Calculated properties

Compound  System  Functional  Remark  Result
amorphous SiO2 with 4.1 OH per nm²  etch step (*O)3SiCl + HCl(g) → (*O)2SiCl2 + *OH (HCl breaking the Si-O back bond), at the Si that starts bonded to O at 1.61, O at 1.62, O at 1.64 and Cl at 2.04 Å, whose 1.64 Å bond breaks, 1.45 nm² cell  HSE06-D3(BJ)//r²SCAN+rVV10  not checked against measurements; one patch of a glass that a learned potential made; one site of one small amorphous model; the reference surface relaxed to a lower form; the surface is metastable, as it has a lower form  adsorption energy before reaction (negative if bound) -0.46 eV; reaction energy (from the separated reactants to the product) -0.66 eV; reaction energy (from the separated reactants to the product, at the best site found) -1.07 eV
otherwise hydrogen-covered silicon (110) surface  reaction AsCl3(g) → AsCl2* + Cl* (dissociative adsorption) at two bonded surface atoms (bare Si and bare Si), 1.25 nm² cell  HSE06-D3(BJ)//r²SCAN+rVV10 with a ωB97M-V cluster correction  not checked against measurements  adsorption energy before reaction (negative if bound) -0.50 eV; reaction energy (from the separated reactants to the product) -3.31 eV